DFT results

Task: estimate the r²SCAN result for Bi$_6$Ti$_3$WO$_{18}$ (101) in P1.
Answer: surface energy 0.84 J/m²

Q: What does r²SCAN give for Ca$_3$YPt$_4$ (314) in I4/mmm?
A: The surface energy is 1.01 J/m².

Task: estimate the r²SCAN result for Y$_2$Mn$_5$Co$_{12}$ (11$\bar{2}$3) in R$\bar{3}$m.
Answer: surface energy 1.83 J/m²

Task: estimate the r²SCAN result for the (100) surface of Ti6PtBi in Pm-3.
Answer: surface energy 1.66 J/m²

Q: What does r²SCAN give for Sc$_4$Pd$_3$Cu (104) in P4/mmm?
A: The surface energy is 1.32 J/m².

Task: estimate the r²SCAN result for TlAg$_3$Cu$_4$Al$_8$Te$_{16}$ (100) in I$\bar{4}$.
Answer: surface energy 0.34 J/m²

Task: estimate the r²SCAN result for Ti$_2$Si$_3$ (113) in Fmmm.
Answer: surface energy 1.49 J/m²

Q: What does r²SCAN give for Au$_7$CdAl$_2$ (116) in I4/mmm?
A: The surface energy is 0.90 J/m².

Task: estimate the r²SCAN result for ErRhP (101) in Pnma.
Answer: surface energy 1.26 J/m²

Task: estimate the r²SCAN result for Ca$_5$Si$_3$ (102) in I4/mcm.
Answer: surface energy 0.82 J/m²

Q: What does r²SCAN give for AgAl$_3$As$_2$Te$_2$ (001) in P$\bar{4}$m2?
A: The surface energy is 0.35 J/m².

Q: What does r²SCAN give for the (102) surface of NbPd2Pt in Pmmn?
A: The surface energy is 2.03 J/m².

Q: What does r²SCAN give for the (21-31) surface of SrNi2Pt3 in P6/mmm?
A: The surface energy is 1.71 J/m².

Q: What does r²SCAN give for L21 Pd$_2$ZrAl (110)?
A: The surface energy is 1.50 J/m².

Task: estimate the r2SCAN+rVV10 result for the (102) surface of Dy2AsSe in Pmmn.
Answer: surface energy 0.87 J/m²

Task: estimate the r²SCAN result for the (201) surface of SrCa2CdO4 in Cmmm.
Answer: surface energy 0.68 J/m²

Task: estimate the r²SCAN result for the (0001) surface of Hf2Fe3Si in P63/mmc.
Answer: surface energy 2.61 J/m²

Task: estimate the r²SCAN result for Lu$_2$Ag$_2$Sn (110) in P4/mbm.
Answer: surface energy 1.12 J/m²

Task: estimate the r²SCAN result for Mn$_4$Co$_3$ (40$\bar{4}$1) in R$\bar{3}$.
Answer: surface energy 2.39 J/m²

Q: What does r²SCAN give for Hf$_6$RuPb$_2$ (11$\bar{2}$1) in P$\bar{6}$2m?
A: The surface energy is 1.64 J/m².

Q: What does r²SCAN give for Mg$_4$Ti$_5$OsO$_{16}$ (001) in P1 (remark: may be polar)?
A: The surface energy is 1.06 J/m².

Q: What does r²SCAN give for Nb$_2$Pt$_3$ (001) in Immm?
A: The surface energy is 2.60 J/m².

Q: What does r²SCAN give for BeGa$_2$S$_4$ (102) in I$\bar{4}$?
A: The surface energy is 0.68 J/m².

Q: What does r2SCAN+rVV10 give for cubic K$_2$Sn$_2$O$_3$ (310) (remark: may be polar)?
A: The surface energy is 0.72 J/m².

Task: estimate the r²SCAN result for Hf$_7$Sn$_8$SiO$_{32}$ (010) in Fmmm.
Answer: surface energy 1.23 J/m²

Task: estimate the r²SCAN result for V$_5$Si$_3$B (0001) in P6$_3$/mcm.
Answer: surface energy 2.69 J/m²

Task: estimate the r2SCAN+rVV10 result for Zn(NH$_3$)CO$_3$ (100) in Pna2$_1$.
Answer: surface energy 0.46 J/m²

Task: estimate the r²SCAN result for Th$_2$Tl (101) in I4/mcm.
Answer: surface energy 1.11 J/m²

Q: What does r²SCAN give for CaSc$_2$Se$_4$ (111) in P2/m?
A: The surface energy is 0.41 J/m².

Q: What does r2SCAN+rVV10 give for the (121) surface of Zn5Te4Se in I-4?
A: The surface energy is 0.61 J/m².

Task: estimate the r2SCAN+U result for BaMn$_2$Fe$_4$O$_{11}$ (001) in Cc (remark: may be polar).
Answer: surface energy 1.03 J/m²

Q: What does r2SCAN+rVV10 give for lanthanum antimonide (102) in P4/mmm?
A: The surface energy is 0.78 J/m².